Relaxed structures from a DFT study of Ni at the coincidence interface of Rh(111) with N-terminated wurtzite AlN(000-1)

They can include metastable forms and reference structures, such as a clean host or a free molecule. Learned potentials proposed many of the starting structures, and made any amorphous part.

A periodic cell (Al36N36NiRh83, net moment 2.2 μB), relaxed in r2SCAN with the first 30 atoms held:
156
Lattice="8.0621 4.6547 0 -8.0621 4.6547 0 0 0 25.6194" pbc="T T T"
N -0.891 1.541 21.264
N -3.59 3.099 21.264
N 1.785 3.099 21.264
N -6.266 4.657 21.264
N -0.891 4.657 21.264
N 4.484 4.657 21.264
N -3.579 6.196 21.264
N 1.796 6.196 21.264
N -0.902 7.754 21.264
Al -2.676 1.566 21.894
Al 2.699 1.566 21.894
Al -0.02 3.099 21.894
Al 5.354 3.098 21.894
Al -2.676 4.632 21.894
Al 2.699 4.632 21.894
Al 0.011 6.221 21.894
Al 2.667 7.753 21.894
Al 0.012 9.287 21.894
Rh -1.791 3.099 24.238
Rh 3.584 3.099 24.238
Rh 0.897 7.754 24.238
Rh -0.451 0.773 24.287
Rh -4.474 3.101 24.287
Rh 0.9 3.101 24.287
Rh -5.821 5.422 24.287
Rh -3.138 5.429 24.287
Rh -0.447 5.422 24.287
Rh 2.237 5.428 24.287
Rh 4.928 5.422 24.287
Rh -1.787 7.756 24.287
Rh -3.124 2.306 0.846
Rh -0.442 2.341 0.846
Rh 2.251 2.307 0.844
Rh -7.187 4.647 0.846
Rh -1.813 4.647 0.846
Rh 3.562 4.647 0.844
Rh -3.13 6.996 0.844
Rh -0.437 6.961 0.846
Rh 2.245 6.995 0.847
Rh 0.895 4.649 0.858
Rh 6.268 4.649 0.859
Rh -4.48 4.65 0.859
Rh -1.787 1.548 3.035
Rh 0.894 1.547 3.03
Rh -5.827 3.879 3.036
Rh -3.138 3.868 3.035
Rh -0.453 3.879 3.035
Rh 2.237 3.869 3.035
Rh 4.923 3.879 3.035
Rh -4.474 6.202 3.035
Rh -1.792 6.201 3.03
Rh 0.9 6.202 3.035
Rh 3.582 6.203 3.03
Rh -0.451 8.524 3.036
Rh -0.452 0.769 5.24
Rh -4.482 3.101 5.241
Rh -1.794 3.098 5.229
Rh 0.894 3.096 5.232
Rh 3.581 3.098 5.235
Rh -5.828 5.425 5.23
Rh -3.135 5.427 5.231
Rh -0.448 5.424 5.24
Rh 2.238 5.427 5.23
Rh 4.921 5.426 5.231
Rh -1.793 7.751 5.231
Rh 0.893 7.752 5.231
Rh -3.141 2.323 7.425
Rh -0.451 2.32 7.425
Rh 2.233 2.326 7.425
Rh -7.162 4.65 7.428
Rh -4.48 4.647 7.436
Rh 0.89 4.65 7.436
Rh -1.793 4.65 7.425
Rh 3.585 4.65 7.425
Rh 6.269 4.653 7.436
Rh -3.139 6.972 7.425
Rh -0.456 6.983 7.428
Rh 2.234 6.97 7.428
Rh -1.761 1.54 9.621
Rh 0.9 1.549 9.639
Rh -3.161 3.846 9.621
Rh 2.225 3.849 9.614
Rh -5.836 3.906 9.623
Rh -0.464 3.906 9.62
Rh 4.907 3.895 9.613
Rh -4.455 6.203 9.614
Rh -1.802 6.206 9.64
Rh 0.925 6.193 9.624
Rh 3.578 6.192 9.64
Rh -0.475 8.502 9.623
Rh -1.797 3.097 11.719
Ni 3.577 3.097 11.698
Rh 0.89 7.752 11.718
Rh -0.389 0.662 11.812
Rh -4.611 3.095 11.814
Rh 0.773 3.094 11.808
Rh -3.079 5.324 11.807
Rh 2.33 5.276 11.81
Rh -0.391 5.535 11.814
Rh 4.978 5.527 11.808
Rh -5.747 5.582 11.81
Rh -1.974 7.744 11.81
N -0.008 0.011 13.828
N -5.357 3.093 13.831
N 0.02 3.096 13.834
N -2.699 4.667 13.832
N 2.678 4.663 13.833
N -5.386 6.186 13.833
N -0.014 6.185 13.829
N 5.362 6.181 13.833
N -2.672 7.75 13.834
Al -0.901 1.55 14.373
Al -3.578 3.097 14.373
Al 1.8 3.098 14.374
Al -6.272 4.644 14.372
Al -0.9 4.642 14.373
Al 4.473 4.639 14.374
Al -3.59 6.207 14.373
Al 1.786 6.202 14.371
Al -0.894 7.754 14.372
N -0.9 1.551 16.281
N -3.577 3.097 16.282
N 1.798 3.097 16.283
N -6.274 4.643 16.281
N -0.9 4.643 16.282
N 4.475 4.643 16.283
N -3.587 6.206 16.283
N 1.787 6.206 16.281
N -0.89 7.753 16.281
Al 0.002 3.097 16.867
Al -2.689 4.651 16.867
Al 2.685 4.651 16.867
Al -5.376 6.198 16.867
Al -0.002 6.199 16.867
Al 5.373 6.198 16.867
Al -2.686 7.752 16.867
Al 2.689 7.752 16.867
Al -0.001 9.306 16.867
N 0 3.098 18.77
N -2.687 4.649 18.77
N 2.687 4.65 18.771
N -5.375 6.201 18.77
N 0 6.201 18.77
N 5.375 6.201 18.77
N -2.687 7.753 18.77
N 2.687 7.753 18.77
N 0 9.304 18.77
Al -0.895 1.545 19.358
Al -3.585 3.098 19.358
Al 1.79 3.098 19.358
Al -6.269 4.651 19.358
Al -0.895 4.651 19.358
Al 4.48 4.651 19.358
Al -3.582 6.2 19.358
Al 1.792 6.2 19.358
Al -0.898 7.753 19.358

A periodic cell (Al36N36NiRh83, net moment 1.7 μB), relaxed in r2SCAN with the first 30 atoms held:
156
Lattice="8.0621 4.6547 0 -8.0621 4.6547 0 0 0 25.6194" pbc="T T T"
N -0.891 1.541 21.264
N -3.59 3.099 21.264
N 1.785 3.099 21.264
N -6.266 4.657 21.264
N -0.891 4.657 21.264
N 4.484 4.657 21.264
N -3.579 6.196 21.264
N 1.796 6.196 21.264
N -0.902 7.754 21.264
Al -2.676 1.566 21.894
Al 2.699 1.566 21.894
Al -0.02 3.099 21.894
Al 5.354 3.098 21.894
Al -2.676 4.632 21.894
Al 2.699 4.632 21.894
Al 0.011 6.221 21.894
Al 2.667 7.753 21.894
Al 0.012 9.287 21.894
Rh -1.791 3.099 24.238
Rh 3.584 3.099 24.238
Rh 0.897 7.754 24.238
Rh -0.451 0.773 24.287
Rh -4.474 3.101 24.287
Rh 0.9 3.101 24.287
Rh -5.821 5.422 24.287
Rh -3.138 5.429 24.287
Rh -0.447 5.422 24.287
Rh 2.237 5.428 24.287
Rh 4.928 5.422 24.287
Rh -1.787 7.756 24.287
Rh -3.119 2.307 0.846
Rh -0.437 2.342 0.847
Rh 2.255 2.307 0.846
Rh -7.183 4.648 0.847
Rh -1.808 4.647 0.846
Rh 3.566 4.647 0.847
Rh -3.125 6.996 0.848
Rh -0.432 6.961 0.847
Rh 2.25 6.996 0.847
Rh 0.899 4.65 0.858
Rh -4.475 4.65 0.86
Rh 6.274 4.65 0.859
Rh -1.779 1.549 3.037
Rh 0.904 1.548 3.033
Rh -5.819 3.88 3.038
Rh -3.13 3.871 3.038
Rh -0.444 3.88 3.037
Rh 2.245 3.871 3.038
Rh 4.931 3.881 3.038
Rh -4.465 6.203 3.039
Rh -1.785 6.204 3.032
Rh 0.909 6.204 3.038
Rh 3.59 6.203 3.032
Rh -0.443 8.525 3.037
Rh -0.439 0.774 5.236
Rh -4.469 3.099 5.236
Rh -1.783 3.099 5.234
Rh 0.905 3.099 5.239
Rh 3.592 3.099 5.234
Rh -5.814 5.428 5.234
Rh -3.122 5.426 5.241
Rh -0.439 5.429 5.233
Rh 2.25 5.429 5.235
Rh 4.933 5.427 5.241
Rh -1.783 7.755 5.236
Rh 0.904 7.757 5.24
Rh -3.125 2.332 7.432
Rh -0.435 2.321 7.431
Rh 2.247 2.329 7.43
Rh -7.149 4.654 7.427
Rh -4.467 4.651 7.446
Rh -1.775 4.654 7.424
Rh 0.908 4.653 7.443
Rh 3.599 4.651 7.432
Rh 6.284 4.652 7.443
Rh -3.125 6.975 7.429
Rh -0.441 6.982 7.431
Rh 2.252 6.973 7.427
Rh -1.74 1.547 9.625
Rh 0.912 1.561 9.646
Rh -3.123 3.847 9.639
Rh 2.231 3.849 9.623
Rh -5.82 3.907 9.62
Rh -0.425 3.895 9.627
Rh 4.933 3.907 9.623
Rh -4.433 6.199 9.624
Rh -1.776 6.197 9.641
Rh 0.944 6.2 9.623
Rh 3.604 6.203 9.638
Rh -0.449 8.506 9.624
Rh -1.712 3.101 11.733
Rh 3.579 3.103 11.717
Rh 0.912 7.762 11.72
Rh -0.381 0.684 11.81
Rh -4.586 3.099 11.816
Rh -3.052 5.313 11.823
Rh 2.3 5.314 11.8
Rh -5.757 5.547 11.803
Rh -0.373 5.527 11.811
Rh 5.002 5.545 11.822
Rh -1.903 7.751 11.818
Ni 0.769 3.103 11.865
N -0.018 0.01 13.829
N -0.011 3.091 13.767
N -2.713 4.669 13.842
N 2.66 4.656 13.82
N -5.405 6.187 13.825
N -0.022 6.178 13.836
N 5.345 6.177 13.842
N -2.678 7.747 13.833
N 2.695 7.747 13.829
Al -0.914 1.55 14.367
Al -3.589 3.096 14.375
Al 1.764 3.094 14.354
Al -6.284 4.642 14.369
Al -0.911 4.636 14.367
Al 4.459 4.635 14.373
Al -3.605 6.207 14.374
Al 1.777 6.2 14.369
Al -0.899 7.75 14.373
N -0.909 1.551 16.276
N -3.586 3.096 16.282
N 1.778 3.096 16.267
N -6.283 4.641 16.278
N -0.909 4.639 16.277
N 4.463 4.639 16.281
N -3.599 6.207 16.282
N 1.78 6.204 16.278
N -0.898 7.751 16.281
Al 2.673 1.545 16.862
Al -0.011 3.095 16.869
Al 2.673 4.647 16.863
Al -2.699 4.651 16.865
Al 8.052 4.65 16.864
Al -0.01 6.196 16.864
Al 5.363 6.195 16.864
Al -2.694 7.75 16.867
Al 2.68 7.75 16.866
N 2.68 1.547 18.767
N -0.006 3.097 18.77
N -2.692 4.649 18.768
N 2.681 4.647 18.767
N -0.005 6.2 18.768
N 5.37 6.2 18.768
N -2.692 7.752 18.77
N 2.682 7.752 18.769
N -0.005 9.304 18.768
Al -0.9 1.543 19.358
Al -3.59 3.097 19.357
Al 1.784 3.097 19.359
Al -6.274 4.651 19.357
Al -0.9 4.651 19.358
Al 4.474 4.65 19.357
Al -3.588 6.199 19.357
Al 1.788 6.198 19.357
Al -0.902 7.752 19.357

A periodic cell (Al36N36NiRh83, net moment 3.3 μB), relaxed in r2SCAN with the first 30 atoms held:
156
Lattice="8.0621 4.6547 0 -8.0621 4.6547 0 0 0 25.6194" pbc="T T T"
N -0.891 1.541 21.264
N -3.59 3.099 21.264
N 1.785 3.099 21.264
N -6.266 4.657 21.264
N -0.891 4.657 21.264
N 4.484 4.657 21.264
N -3.579 6.196 21.264
N 1.796 6.196 21.264
N -0.902 7.754 21.264
Al -2.676 1.566 21.894
Al 2.699 1.566 21.894
Al -0.02 3.099 21.894
Al 5.354 3.098 21.894
Al -2.676 4.632 21.894
Al 2.699 4.632 21.894
Al 0.011 6.221 21.894
Al 2.667 7.753 21.894
Al 0.012 9.287 21.894
Rh -1.791 3.099 24.238
Rh 3.584 3.099 24.238
Rh 0.897 7.754 24.238
Rh -0.451 0.773 24.287
Rh -4.474 3.101 24.287
Rh 0.9 3.101 24.287
Rh -5.821 5.422 24.287
Rh -3.138 5.429 24.287
Rh -0.447 5.422 24.287
Rh 2.237 5.428 24.287
Rh 4.928 5.422 24.287
Rh -1.787 7.756 24.287
Rh -3.122 2.308 0.846
Rh -0.441 2.343 0.847
Rh 2.252 2.308 0.847
Rh -7.186 4.649 0.846
Rh -1.811 4.648 0.846
Rh 3.562 4.648 0.847
Rh -3.128 6.997 0.847
Rh -0.435 6.963 0.846
Rh 2.247 6.997 0.847
Rh -4.478 4.651 0.859
Rh 0.895 4.65 0.859
Rh 6.271 4.651 0.859
Rh -1.785 1.549 3.035
Rh 0.898 1.55 3.03
Rh -5.825 3.881 3.035
Rh -3.136 3.87 3.036
Rh -0.45 3.881 3.038
Rh 2.239 3.871 3.036
Rh 4.925 3.882 3.035
Rh -4.468 6.202 3.042
Rh -1.79 6.205 3.03
Rh 0.902 6.205 3.035
Rh 3.581 6.203 3.036
Rh -0.448 8.529 3.04
Rh -0.445 0.777 5.237
Rh -4.477 3.103 5.235
Rh -1.788 3.102 5.234
Rh 0.895 3.101 5.236
Rh 3.583 3.104 5.233
Rh -5.826 5.43 5.234
Rh -3.133 5.429 5.234
Rh -0.448 5.428 5.234
Rh 2.24 5.428 5.238
Rh 4.93 5.431 5.233
Rh -1.791 7.753 5.236
Rh 0.897 7.754 5.233
Rh -3.135 2.334 7.427
Rh -0.447 2.334 7.442
Rh 2.234 2.334 7.428
Rh -7.161 4.655 7.426
Rh -4.477 4.656 7.44
Rh -1.778 4.651 7.435
Rh 3.591 4.659 7.425
Rh 6.275 4.654 7.439
Rh -3.136 6.974 7.425
Rh -0.451 6.981 7.429
Rh 2.241 6.974 7.426
Rh 0.889 4.65 7.451
Rh -1.749 1.561 9.617
Rh 0.892 1.563 9.633
Rh -5.833 3.907 9.616
Rh -3.137 3.857 9.613
Ni -0.453 3.911 9.616
Rh 2.21 3.856 9.615
Rh 4.92 3.908 9.615
Rh -4.443 6.202 9.617
Rh -1.78 6.186 9.634
Rh 0.92 6.186 9.622
Rh 3.587 6.206 9.636
Rh -0.465 8.508 9.617
Rh -1.758 3.132 11.676
Rh 3.585 3.107 11.712
Rh 0.891 7.762 11.716
Rh -0.386 0.684 11.806
Rh -4.6 3.103 11.81
Rh 0.781 3.12 11.777
Rh -3.076 5.331 11.805
Rh 2.301 5.333 11.806
Rh -5.758 5.538 11.813
Rh -0.388 5.524 11.81
Rh 4.993 5.556 11.817
Rh -1.902 7.766 11.809
N -0.013 0.009 13.827
N 0.007 3.093 13.819
N -2.702 4.665 13.827
N 2.673 4.661 13.826
N -5.393 6.179 13.832
N -0.016 6.178 13.828
N 5.354 6.174 13.839
N -2.673 7.746 13.828
N 2.704 7.747 13.832
Al -0.907 1.549 14.369
Al -3.578 3.094 14.369
Al 1.784 3.093 14.361
Al -6.278 4.639 14.373
Al -0.905 4.637 14.37
Al 4.47 4.635 14.374
Al -3.593 6.202 14.372
Al 1.784 6.201 14.371
Al -0.894 7.75 14.369
N -0.903 1.549 16.279
N -3.579 3.095 16.28
N 1.793 3.095 16.275
N -6.278 4.64 16.281
N -0.903 4.641 16.28
N 4.471 4.638 16.283
N -3.59 6.204 16.28
N 1.785 6.204 16.279
N -0.892 7.749 16.279
Al -0.001 3.095 16.864
Al -2.692 4.649 16.866
Al 2.681 4.647 16.865
Al -5.38 6.197 16.864
Al -0.004 6.196 16.866
Al 5.37 6.195 16.865
Al -2.688 7.749 16.867
Al 2.687 7.749 16.866
Al -0.005 9.304 16.866
N -0.002 3.097 18.768
N -2.689 4.648 18.769
N 2.685 4.648 18.769
N -5.377 6.2 18.768
N -0.001 6.2 18.769
N 5.373 6.2 18.769
N -2.689 7.751 18.77
N 2.686 7.751 18.769
N -0.002 9.303 18.769
Al -0.896 1.544 19.357
Al -3.586 3.097 19.358
Al 1.788 3.097 19.358
Al 4.478 4.65 19.357
Al -6.271 4.65 19.357
Al -0.896 4.65 19.358
Al -3.584 6.198 19.357
Al 1.791 6.198 19.358
Al -0.899 7.752 19.358

A periodic cell (Al36N36NiRh83, net moment 3.2 μB), relaxed in r2SCAN with the first 30 atoms held:
156
Lattice="8.0621 4.6547 0 -8.0621 4.6547 0 0 0 25.6194" pbc="T T T"
N -0.891 1.541 21.264
N -3.59 3.099 21.264
N 1.785 3.099 21.264
N -6.266 4.657 21.264
N -0.891 4.657 21.264
N 4.484 4.657 21.264
N -3.579 6.196 21.264
N 1.796 6.196 21.264
N -0.902 7.754 21.264
Al -2.676 1.566 21.894
Al 2.699 1.566 21.894
Al -0.02 3.099 21.894
Al 5.354 3.098 21.894
Al -2.676 4.632 21.894
Al 2.699 4.632 21.894
Al 0.011 6.221 21.894
Al 2.667 7.753 21.894
Al 0.012 9.287 21.894
Rh -1.791 3.099 24.238
Rh 3.584 3.099 24.238
Rh 0.897 7.754 24.238
Rh -0.451 0.773 24.287
Rh -4.474 3.101 24.287
Rh 0.9 3.101 24.287
Rh -5.821 5.422 24.287
Rh -3.138 5.429 24.287
Rh -0.447 5.422 24.287
Rh 2.237 5.428 24.287
Rh 4.928 5.422 24.287
Rh -1.787 7.756 24.287
Rh -3.123 2.307 0.846
Rh -0.441 2.341 0.847
Rh 2.25 2.306 0.847
Rh -7.188 4.648 0.847
Rh -1.813 4.647 0.846
Rh 3.562 4.646 0.846
Rh -3.13 6.996 0.847
Rh -0.436 6.961 0.846
Rh 2.245 6.996 0.847
Rh -4.48 4.649 0.859
Rh 0.894 4.65 0.859
Rh 6.269 4.649 0.859
Rh -1.788 1.547 3.036
Rh 0.894 1.547 3.033
Rh -5.826 3.878 3.037
Rh -3.135 3.867 3.041
Rh -0.452 3.879 3.036
Rh 2.236 3.87 3.036
Rh 4.919 3.877 3.041
Rh -4.474 6.201 3.035
Rh -1.793 6.202 3.03
Rh 0.9 6.205 3.04
Rh 3.582 6.202 3.03
Rh -0.452 8.524 3.036
Rh -0.448 0.772 5.236
Rh -4.485 3.097 5.235
Rh -1.792 3.097 5.235
Rh 0.893 3.095 5.236
Rh 3.579 3.096 5.235
Rh -5.828 5.427 5.235
Rh -3.138 5.427 5.235
Rh -0.452 5.424 5.235
Rh 2.239 5.423 5.234
Rh 4.924 5.428 5.235
Rh -1.793 7.752 5.236
Rh 0.892 7.754 5.235
Rh -3.142 2.33 7.426
Rh -0.443 2.312 7.437
Rh 2.223 2.321 7.437
Rh -4.485 4.65 7.442
Rh -1.79 4.65 7.427
Rh 0.894 4.647 7.443
Rh 3.588 4.648 7.425
Rh -7.164 4.661 7.436
Rh 6.269 4.652 7.443
Rh -3.14 6.973 7.427
Rh -0.454 6.981 7.428
Rh 2.232 6.97 7.425
Rh -1.741 1.544 9.617
Ni 0.892 1.546 9.641
Rh -3.157 3.847 9.617
Rh 2.206 3.828 9.617
Rh -5.851 3.922 9.616
Rh -0.455 3.887 9.617
Rh 4.909 3.903 9.617
Rh -4.47 6.197 9.618
Rh -1.796 6.201 9.636
Rh 0.924 6.199 9.618
Rh 3.579 6.201 9.635
Rh -0.462 8.519 9.618
Rh -1.792 3.098 11.712
Rh 3.574 3.091 11.712
Rh 0.886 7.757 11.712
Rh -0.385 0.681 11.793
Rh -4.6 3.099 11.808
Rh 0.779 3.084 11.794
Rh -3.079 5.321 11.812
Rh 2.291 5.324 11.808
Rh -5.784 5.528 11.793
Rh -0.393 5.531 11.812
Rh 4.982 5.524 11.808
Rh -1.918 7.751 11.813
N -0.002 0.01 13.819
N -5.354 3.096 13.83
N 0.014 3.09 13.82
N -2.699 4.667 13.833
N 2.676 4.667 13.829
N -5.39 6.19 13.819
N -0.012 6.181 13.834
N 5.362 6.181 13.83
N -2.667 7.751 13.835
Al -0.901 1.545 14.367
Al -3.577 3.096 14.372
Al 1.792 3.1 14.367
Al -6.27 4.645 14.368
Al -0.9 4.639 14.37
Al 4.474 4.642 14.372
Al -3.591 6.207 14.37
Al 1.787 6.206 14.371
Al -0.888 7.754 14.37
N -0.899 1.549 16.277
N -3.576 3.097 16.281
N 1.796 3.098 16.277
N -6.273 4.644 16.277
N -0.899 4.641 16.279
N 4.474 4.643 16.281
N -3.588 6.207 16.279
N 1.788 6.207 16.28
N -0.888 7.753 16.279
Al 0.001 3.096 16.865
Al -2.689 4.651 16.865
Al 2.685 4.651 16.866
Al -5.377 6.2 16.865
Al -0.002 6.198 16.865
Al 5.374 6.198 16.866
Al -2.685 7.752 16.865
Al 2.69 7.753 16.866
Al 0 9.306 16.865
N 0 3.098 18.768
N -2.687 4.65 18.769
N 2.687 4.649 18.769
N -5.375 6.202 18.768
N 0 6.201 18.769
N 5.375 6.201 18.769
N -2.687 7.753 18.769
N 2.688 7.753 18.769
N 0.001 9.304 18.769
Al -0.894 1.545 19.358
Al -3.585 3.098 19.358
Al 1.79 3.098 19.358
Al -6.269 4.652 19.358
Al -0.895 4.651 19.358
Al 4.48 4.651 19.358
Al -3.582 6.2 19.357
Al 1.793 6.2 19.358
Al -0.897 7.753 19.357

A slab (Al36N36NiRh84, net moment 9.1 μB), relaxed in r2SCAN with the first 30 atoms held:
157
Lattice="8.0621 4.6547 0 -8.0621 4.6547 0 0 0 36.51" pbc="T T F"
N -0.891 1.541 13.892
N -3.589 3.099 13.892
N 1.785 3.099 13.892
N -6.266 4.657 13.892
N -0.891 4.657 13.892
N 4.484 4.657 13.892
N -3.578 6.196 13.892
N 1.796 6.196 13.892
N -0.902 7.754 13.892
Al -2.676 1.566 14.522
Al 2.699 1.566 14.522
Al -0.02 3.099 14.522
Al 5.354 3.098 14.522
Al -2.675 4.632 14.522
Al 2.699 4.632 14.522
Al 0.012 6.221 14.522
Al 2.667 7.753 14.522
Al 0.012 9.287 14.522
Rh -0.451 0.773 16.915
Rh -4.474 3.101 16.915
Rh -1.79 3.099 16.866
Rh 0.9 3.101 16.915
Rh 3.584 3.099 16.866
Rh -5.821 5.422 16.915
Rh -3.138 5.429 16.915
Rh -0.447 5.422 16.915
Rh 2.237 5.428 16.915
Rh 4.928 5.422 16.915
Rh -1.787 7.756 16.915
Rh 0.897 7.754 16.866
Ni 3.569 3.1 5.343
N 2.754 1.635 6.445
N 5.285 3.1 6.435
N 2.754 4.564 6.445
N -5.355 3.099 6.491
N 0.019 3.1 6.549
N -8.05 4.654 6.612
N 0.012 6.2 6.612
N -2.669 1.548 6.701
N -2.669 4.651 6.701
Al -6.177 4.671 6.874
Al 1.885 6.183 6.874
Al -0.978 7.754 6.929
Al -0.845 1.612 7.016
Al -3.636 3.1 7.007
Al -0.845 4.587 7.016
Al 1.738 3.1 7.064
Al 4.485 4.649 7.108
Al -3.577 6.205 7.108
N -6.27 4.676 8.873
N 1.792 6.178 8.873
N -0.907 7.754 8.88
N -0.901 1.536 8.955
N -3.57 3.099 8.952
N 1.798 3.099 8.98
N -0.901 4.663 8.955
N 4.484 4.651 8.994
N -3.578 6.202 8.994
Al 2.67 7.754 9.416
Al 2.678 1.546 9.507
Al -2.681 1.553 9.52
Al 0.001 3.099 9.484
Al -2.681 4.646 9.52
Al 2.678 4.652 9.507
Al 0.012 6.209 9.464
Al -2.678 7.754 9.524
Al 0.012 9.299 9.464
N -2.685 1.551 11.426
N -0.004 3.099 11.409
N -2.685 4.647 11.426
N 2.687 4.655 11.42
N -5.375 6.198 11.42
N 0.004 6.21 11.392
N -2.68 7.754 11.425
N 2.681 7.754 11.372
N 0.004 9.298 11.392
Al -0.89 1.543 11.972
Al -3.594 3.099 11.97
Al 1.787 3.099 11.972
Al -6.268 4.645 11.969
Al -0.89 4.656 11.972
Al 4.48 4.656 11.979
Al -3.582 6.198 11.979
Al 1.794 6.208 11.969
Al -0.889 7.754 11.98
Rh -3.124 2.305 19.093
Rh -0.442 2.341 19.093
Rh 2.25 2.305 19.093
Rh -7.188 4.647 19.093
Rh -4.48 4.649 19.105
Rh -1.813 4.647 19.093
Rh 0.894 4.649 19.105
Rh 3.562 4.647 19.093
Rh 6.269 4.649 19.105
Rh -3.13 6.995 19.093
Rh -0.437 6.96 19.093
Rh 2.245 6.995 19.093
Rh -1.786 1.546 21.281
Rh 0.893 1.546 21.276
Rh -5.83 3.879 21.281
Rh -3.141 3.865 21.281
Rh -0.455 3.879 21.281
Rh 2.234 3.865 21.281
Rh 4.92 3.879 21.281
Rh -4.474 6.2 21.281
Rh -1.795 6.2 21.276
Rh 0.901 6.2 21.281
Rh 3.58 6.2 21.276
Rh -0.454 8.52 21.281
Rh -0.451 0.77 23.478
Rh -4.482 3.096 23.478
Rh -1.795 3.096 23.478
Rh 0.893 3.096 23.478
Rh 3.58 3.096 23.478
Rh -5.827 5.424 23.477
Rh -3.138 5.425 23.478
Rh -0.452 5.424 23.478
Rh 2.236 5.425 23.478
Rh 4.922 5.424 23.478
Rh -1.794 7.751 23.478
Rh 0.893 7.751 23.478
Rh -3.139 2.321 25.683
Rh -0.451 2.32 25.682
Rh 2.236 2.321 25.683
Rh -7.169 4.648 25.683
Rh -4.482 4.648 25.683
Rh -1.794 4.648 25.683
Rh 0.893 4.648 25.683
Rh 3.581 4.648 25.683
Rh 6.267 4.648 25.683
Rh -3.138 6.975 25.682
Rh -0.451 6.976 25.683
Rh 2.236 6.975 25.682
Rh -1.795 1.545 27.862
Rh 0.892 1.545 27.862
Rh -5.826 3.872 27.862
Rh -3.138 3.873 27.862
Rh -0.451 3.872 27.862
Rh 2.236 3.873 27.862
Rh 4.924 3.872 27.862
Rh -4.483 6.2 27.862
Rh -1.795 6.199 27.862
Rh 0.892 6.2 27.862
Rh 3.58 6.2 27.862
Rh -0.451 8.527 27.862
Rh -0.454 0.767 30.015
Rh -4.485 3.095 30.015
Rh -1.798 3.095 30.015
Rh 0.89 3.095 30.015
Rh 3.577 3.095 30.015
Rh -5.829 5.422 30.015
Rh -3.141 5.422 30.015
Rh -0.454 5.422 30.015
Rh 2.234 5.422 30.015
Rh 4.921 5.422 30.015
Rh -1.798 7.749 30.015
Rh 0.89 7.749 30.015
